Calculated properties

At the DFT-r2SCAN level, Sc<sub>2</sub>MgRh<sub>4</sub>Ga in R-3m, rhombohedral shows a per-atom electron population of the occupied Sc(3d) states of 1.8, a Sc 3d-band center vs. E<sub>F</sub> (occupied states) of -2.52 eV, a per-atom electron population of the occupied Rh(4d) states of 8.5, a Rh 4d-band center vs. E<sub>F</sub> (occupied states) of -2.37 eV, a per-atom electron population of the occupied Ga(4s) states of 1.2 and a Ga 4s-band center vs. E<sub>F</sub> (occupied states) of -6.97 eV.

According to DFT-r2SCAN, Ca<sub>2</sub>Cu<sub>7</sub>Ga<sub>3</sub> in P2/m, monoclinic has a volume of 15.5 Å^3/atom.

According to DFT-r2SCAN, K<sub>2</sub>Na<sub>2</sub>Nd<sub>4</sub>Nb<sub>2</sub>O<sub>13</sub> in C2/c, monoclinic has an electron DOS effective mass of 12 mₑ, a CB effective density of states at 300 K of 1e+21 per cm³, an energy separation between the two lowest conduction bands of 0.00 eV, a m<sub>h</sub> of 4.0 mₑ, a m*<sub>DOS</sub>,h of 6.0 mₑ and a hole effective density of states (Nv) at 300 K of 3.7e+20 per cm³.

At the DFT-r2SCAN level, ZrTi2As in Cmcm shows a L* of 75, a color coordinate a* of 2, a yellowness (b*) of -1 and a metric chroma C*<sub>ab</sub> of 2.

At the DFT-r2SCAN level, CrAl<sub>2</sub> in Pnma, orthorhombic shows a free-carrier plasma frequency of 3.52 eV, a root mean square (RMS) electron velocity on the Fermi surface of 4.00 ×10⁵ m/s, an interconnect figure of merit ρλ of 17.0 ×10⁻¹⁶ Ω m², a lowest plasma frequency ω<sub>p</sub> of 2.07 eV, a max. plasma freq. of 4.20 eV and a resistivity × MFP along the best axis of 12.9 ×10⁻¹⁶ Ω m².

At the r2SCAN+rVV10 level, Cu<sub>3</sub>Te<sub>4</sub> in C2/m, monoclinic shows an elastic stiffness constant C<sub>46</sub> of -0.9 GPa.

At the DFT-r2SCAN level, Ba<sub>2</sub>MgAg<sub>6</sub>In in C2/m, monoclinic shows a per-atom electron population of the occupied In(5p) states of 2.9 and an In 5p-band center vs. E<sub>F</sub> (occupied states) of -1.99 eV.

According to DFT-r2SCAN, Rb<sub>8</sub>Au<sub>5</sub>Cl in I-4, tetragonal has a mean Bader effective charge Q<sub>B</sub> of Rb of 0.74 e, a mean Bader effective charge Q<sub>B</sub> of Au of -1.01 e and a mean Bader effective charge Q<sub>B</sub> of Cl of -0.89 e.

At the r2SCAN+rVV10 level, Ca<sub>4</sub>Y<sub>3</sub>ScTe<sub>8</sub> in R-3m, rhombohedral shows a mean Bader effective charge Q<sub>B</sub> of Ca of 1.41 e, a mean Bader effective charge Q<sub>B</sub> of Y of 1.70 e, a mean Bader effective charge Q<sub>B</sub> of Sc of 1.54 e and a mean Bader effective charge Q<sub>B</sub> of Te of -1.54 e.

According to DFT-r2SCAN, MgHgPtO<sub>4</sub> in Imma, orthorhombic has a volume of 12.5 Å^3/atom.

At the r2SCAN+U level, orthoferrite EuFeO<sub>3</sub> shows an elastic stiffness constant C<sub>11</sub> of 259 GPa, an elastic stiffness constant C<sub>12</sub> of 143 GPa, an elastic stiffness constant C<sub>13</sub> of 134 GPa, an elastic stiffness constant C<sub>22</sub> of 299 GPa, an elastic stiffness constant C<sub>23</sub> of 131 GPa and an elastic stiffness constant C<sub>33</sub> of 281 GPa.

At the DFT-r2SCAN level, Eu<sub>3</sub>InO<sub>6</sub> in Cmc2<sub>1</sub>, orthorhombic shows a NN In–O separation of 2.02 Å and a NN Eu–O separation of 2.27 Å.

At the DFT-r2SCAN level, TiNiAuZn in F-43m, cubic shows a real part of the relative permittivity at 633 nm of 3.3 and an imaginary part of the relative permittivity at 633 nm of 21.

According to DFT-r2SCAN, Nb<sub>2</sub>CoPd in P4/mmm, tetragonal has a volume of 15.2 Å^3/atom.

According to r2SCAN+rVV10 shifted to the HSE06 gap, TlCuHgS<sub>2</sub> in P2/c, monoclinic has a calculated E<sub>onset</sub> − E<sub>g</sub> of 0.77 eV, a direct absorption onset at α = 10 μm⁻¹ of 2.21 eV, an optical absorption coefficient for vertical transitions at a wavelength of 589 nm of 3.2 per μm and an ideal solar cell efficiency for a 0.5 μm thick absorber with direct absorption only of 12.1 %.

According to DFT-r2SCAN, Y<sub>3</sub>Ag<sub>3</sub>TiS<sub>8</sub> in R-3m, rhombohedral has a calculated smallest direct band-gap energy E<sub>g</sub>,dir of 1.05 eV.